Calculations on orthorhombic LiAgO (Cmmm) with r²SCAN+D3(BJ)-ATM (remark: doubtful: the cell and its end members may not have kept one structure) yield a formation energy referenced to the P42/mnm phases of Li₂O and Ag₂O of -28.09 meV atom⁻¹.